| crystal | case | functional | remark | quadrupole coupling C_Q of ⁷¹Ga [MHz] | field-gradient asymmetry η |
|---|---|---|---|---|---|
| InGaZnO4 in a low-density amorphous state at 4.75 g/cm³ | Ga atom (bonded to 4 O; 3.94 Å from the defect) at an O vacancy holding two H (charge 0; as two H on metals; the missing O was bonded to 1 Ga and 2 Zn; nearest metals Ga at 1.8 Å, Zn at 2.0 Å, Zn at 2.8 Å, In at 2.9 Å and Ga at 3.7 Å) | r²SCAN | such values missed their lab check; a learned potential made the glass | 29.7 | 0.41 |